Computed values

Calculations on the point defect Sm(Hg) in Cu2HgGeSeS3 (Cm) (in the growth that favours it most) with r²SCAN with HSE06 band edges yield a defect formation energy with EF halfway between the VBM and CBM of 1.22 eV.
Calculations on Si on Ga's site in In3GaN4 (Cm) (in equilibrium with the phases into which the crystal would decompose) with r²SCAN with HSE06 band edges (remark: further charges may be stable; Its formation energy is below zero at every Fermi level, so either the crystal takes up this defect in bulk, or a competing phase that would limit it isn't listed) yield a defect formation energy with EF halfway between the VBM and CBM of -0.62 eV.
Calculations on interstitial H in CdAlSbTe (R3m) (in the growth that favours it most) with r²SCAN+rVV10 with HSE06 band edges yield a defect formation energy with EF halfway between the VBM and CBM of 1.84 eV.
With r²SCAN with HSE06 band edges, we obtain for the point defect V(N) in 4H-AlN (site 2a at 0 0 0.31, in the growth that favours it most) a defect formation energy with EF halfway between the VBM and CBM of 1.57 eV.